According to DFT (r2SCAN), RbCu2H3 [Cmcm] has an average Bader volume of Rb of 30.1 Å3, an average Bader volume of Cu of 16.7 Å3 and an average Bader volume of H of 10.3 Å3.

At the DFT (r2SCAN) level, Cs3LaF6 [C2/m] shows an average Bader volume of Cs of 38.4 Å3, an average Bader volume of La of 19.2 Å3 and an average Bader volume of F of 19.6 Å3.